First-principles data

Mo-doped Σ3 (111)[1-10] coherent twin grain boundary of fcc Ir, GB solute coverage = 1.3 atoms nm⁻² by PBEsol (remark: the same calculation in r2SCAN missed its lab check) -> segregation energy from its most stable site in bulk Ir (negative if bound) (most stable site) -0.08 eV